rev-vdW-DF2 run on the reaction TiH(NH)* → TiH* + NH* on N/Ti-terminated TiN(100) finished: Ti-N distance in the transition state (breaking bond) = 3.92 Å, magnitude of the transition state's imaginary frequency (rigid slab) = 41 cm-1, net Bader charge on the adsorbate in the transition state = -0.44 e, zero-point correction to the forward barrier = -0.01 eV